{"compound": "amorphous indium zinc oxide with an atomic In:Zn ratio of 1:5", "system": "hydroxyl's O at interstitial H (charge -1; with two electrons trapped on metals)", "method": "LAK ΔSCF on r2SCAN geometries", "remark": "a learned potential made the glass; most sites may ionize in a larger cell; some sites include a lasting rearrangement of the glass; most sites are probably less stable than at charge +1", "1σ scatter in ΔE_B(O 1s) over 24 sites [eV]": 0.51}
{"compound": "a-In–Ga–Zn–O with cation ratio In:Ga:Zn = 1:3:2", "system": "hydroxyl's O at an O vacancy holding two H (charge +2)", "method": "LAK ΔSCF on r2SCAN geometries", "remark": "a learned potential made the glass; some sites include a lasting rearrangement of the glass", "1σ scatter in ΔE_B(O 1s) over 8 sites [eV]": 0.56}
{"compound": "a-In–Ga–Zn–O with cation ratio In:Ga:Zn = 3:1:1", "system": "hydroxyl's O at an O vacancy holding two H (charge +2)", "method": "LAK ΔSCF on r2SCAN geometries", "remark": "a learned potential made the glass; some sites include a lasting rearrangement of the glass", "1σ scatter in ΔE_B(O 1s) over 8 sites [eV]": 0.46}
{"compound": "amorphous indium zinc oxide with an atomic In:Zn ratio of 1:2", "system": "O atom (of those within 4 Å) whose 1s level changes most at interstitial H (charge -1)", "method": "HSE06 ΔSCF on r2SCAN geometries", "remark": "not checked against measurements; a learned potential made the glass; some sites may ionize in a larger cell; some sites aren't minima in HSE06; some sites include a lasting rearrangement of the glass; most sites probably have a lower form", "1σ scatter in ΔE_B(O 1s) over 28 sites [eV]": 0.38}
{"compound": "amorphous gallium zinc oxide with an atomic Ga:Zn ratio of 1:1", "system": "hydroxyl's O at interstitial H (charge +1)", "method": "r2SCAN ΔSCF", "remark": "a learned potential made the glass; some sites include a lasting rearrangement of the glass", "1σ scatter in ΔE_B(O 1s) over 32 sites [eV]": 0.35}
{"compound": "amorphous indium gallium oxide with an atomic In:Ga ratio of 3:1", "system": "O atom (of those within 4 Å) whose 1s level changes most at an O vacancy holding one H (charge +1)", "method": "HSE06 ΔSCF on r2SCAN geometries", "remark": "not checked against measurements; a learned potential made the glass; some sites aren't minima in HSE06; some sites include a lasting rearrangement of the glass", "1σ scatter in ΔE_B(O 1s) over 24 sites [eV]": 0.36}
{"compound": "a-In–Ga–Zn–O with cation ratio In:Ga:Zn = 2:2:1", "system": "hydroxyl's O at interstitial H (charge +1)", "method": "LAK ΔSCF on r2SCAN geometries", "remark": "a learned potential made the glass; some sites include a lasting rearrangement of the glass", "1σ scatter in ΔE_B(O 1s) over 33 sites [eV]": 0.41}